Calculated properties

r²SCAN run on amorphous oxide with a metal composition of In:Ga:Zn = 2:1:1, Ga atom (bonded to 4 O at 1.80 to 1.90 Å), quenched structure 8, no defects (remark: such values missed their lab check; a learned potential made the glass) finished: ⁷¹Ga quadrupole coupling constant (C_Q) = 22.6 MHz, quadrupole asymmetry parameter η = 0.59
r²SCAN run on amorphous oxide with a metal composition of In:Ga:Zn = 2:1:3, Ga atom (bonded to 4 O; 3.98 Å from the defect) at interstitial H (charge -1; as H on metal; nearest metals In at 1.9 Å, In at 2.0 Å, In at 3.0 Å, Zn at 3.5 Å and Zn at 3.6 Å) (remark: such values missed their lab check; a learned potential made the glass; usually not the lowest form at this charge; includes a lasting rearrangement of the glass) finished: ⁷¹Ga quadrupole coupling constant (C_Q) = -13.1 MHz, quadrupole asymmetry parameter η = 0.83
LAK on r2SCAN geometries run on amorphous oxide with a metal composition of In:Ga:Zn = 1:2:1, Ga atom (bonded to 4 O; 3.05 Å from the defect) at an O vacancy holding one H (charge +1; as H on metal; the missing O was bonded to 1 In and 2 Ga; nearest metals Ga at 1.8 Å, In at 2.3 Å, Zn at 2.8 Å, Zn at 2.8 Å and Zn at 3.1 Å) (remark: such values missed their lab check; a learned potential made the glass) finished: ⁷¹Ga quadrupole coupling constant (C_Q) = 8.3 MHz
r²SCAN run on amorphous InGaZnO4 cooled from the melt at 3 K/ps, Ga atom (bonded to 4 O; 3.40 Å from the defect) at an O vacancy (charge +2; the missing O was bonded to 1 In and 1 Ga; nearest metals In at 2.3 Å, Zn at 2.9 Å, Ga at 3.1 Å, In at 3.2 Å and In at 3.3 Å) (remark: such values missed their lab check; a learned potential made the glass; includes a lasting rearrangement of the glass) finished: ⁷¹Ga quadrupole coupling constant (C_Q) = 17.2 MHz, quadrupole asymmetry parameter η = 0.87